We ran rev-vdW-DF2 on an ordered monolayer of the sulfonic acid C10H5F17O3S (R-SO3H → RSO3* + ½ H2, R = 1H,1H,2H,2H-perfluorodecyl) on adsorbate-free Pt(111) surface (2.5 molecules per square nanometre, with 1 in the computational cell) (remark: this kind of calculation missed its lab check; such tilts were far too large) and found that its chain tilt angle from the surface normal is 51 deg.